Calculations on MoMgSrBaO$_{6}$ [F$\bar{4}$3m] with MACE-MPA-0 (machine-learned potential) yield a G$_{Hill}$ of 71.39 GPa, an isotropic Young's modulus in the Voigt–Reuss–Hill (VRH) scheme of 179.5 GPa, a highest phonon frequency at q = 0 for the cell used in the calculation of 764.7 cm^-1, a Poisson's ratio ν$_{H}$ in the Hill approximation of 0.257, a longitudinal sound speed in the polycrystalline material of 6.300 km/s and a transverse elastic wave velocity in the polycrystal of 3.601 km/s.
Calculations on CuAu-ordered InAgS$_{2}$ with PET-OMAD-S (machine-learned potential) yield an average lattice thermal conductivity at 300 K of 1.905 W m⁻¹ K⁻¹, a phonon thermal conductivity perpendicular to the c-axis at 300 K of 2.119 W m⁻¹ K⁻¹, a c-axis κ$_{lat}$ at 300 K of 1.477 W m⁻¹ K⁻¹ and an average lattice thermal conductivity of the isotopically pure crystal at 300 K of 1.911 W m⁻¹ K⁻¹.
Calculations on Rb$_{4}$HCl$_{3}$ [Cmmm] (P = 4 GPa) with r2SCAN+D3(BJ)-ATM yield a direction-averaged optical dielectric constant of 2.498 and a mean long-wavelength refractive index of 1.581.
Calculations on calcium cadmium bromide (CaCdBr$_{2}$) [R$\bar{3}$m] with r2SCAN+rVV10 yield a volume per atom of 39.1 Å3/atom.